{"compound": "WTi3Mo2C6", "space_group": "C2/m", "system": "(100) slab, slab thickness = 4.6 Å", "method": "vdW-DF3-opt2", "work function φ [eV]": 4.42}
{"compound": "Ca2Ag", "space_group": "I4/mmm", "system": "Li_Ag defect, 1 in every 9 substituted", "method": "PET-OMat-S (machine-learned potential)", "substitutional energy [eV]": 0.73}